DFT results

GeSi3O8 (Cmmm), -0.5% biaxial strain in the (001) plane by PBEsol -> computed minimum direct band gap 3.914 eV
K2SnCl6 (P21/c) by r2SCAN -> computed minimum direct band gap 3.400 eV
CeO (Fm-3m), -1.5% biaxial strain in the (111) plane, other dimensions held by PBE+SOC -> average electron speed at the Fermi level 1.712 10⁵ m/s
MoRu intermetallic (P-6m2), pressure: 7.5 GPa by rev-vdW-DF2 -> density of electronic states g(E) within roughly 0.2 eV on either side of the Fermi level 0.901 states/eV per atom, average electron speed at the Fermi level 5.182 10⁵ m/s
GeSiCSn (R3m), uniaxially strained by +1% along [0001] by LDA -> volume per atom 17.8 A^3/atom
indium aluminum oxide (InAlO3) (R-3c) by MACE-MPA-0+D3(BJ) (machine-learned potential) (remark: without LO-TO splitting) -> top zone-centre optical mode 695 cm^-1
YLuO3 (Pm-3m) by r2SCAN -> hole effective mass (harmonic mean over directions) 0.859 m_0
gold bromide (AuBr) (P4_2/ncm), (001) plane strained biaxially by +0.8% by PBE+D3(BJ) -> ΔE vs. the undeformed cell 0.252 meV/atom, average in-plane normal stress (+ tensile, − compressive) 0.200 GPa